Compound & Symmetry & Theory & m*$_{DOS}$,e (HSE06) [m₀] \\
\hline
ZnBaO$_2$ & P3$_1$21 & HSE06 with spin-orbit coupling where it matters, at 300 K & 0.39 \\
BiInO3 & Pna21 & HSE06 with spin-orbit coupling where it matters, at 300 K & 3.41 \\
orthorhombic GaLaO$_3$ & - & HSE06 with spin-orbit coupling where it matters, at 300 K & 0.47 \\
Ti$_2$RaO$_5$ & Pnma & HSE06 with spin-orbit coupling where it matters, at 300 K & 2.92 \\
Ga$_6$Ba$_4$O$_{13}$ & Iba2 & HSE06 with spin-orbit coupling where it matters, at 300 K & 0.39 \\
Al$_2$BeO$_4$ & Pnma & HSE06 with spin-orbit coupling where it matters, at 300 K & 0.43 \\
grossite (Al$_4$CaO$_7$) & - & HSE06 with spin-orbit coupling where it matters, at 300 K & 0.43 \\
SnCaO$_3$ & Pnma & HSE06 with spin-orbit coupling where it matters, at 300 K & 0.39 \\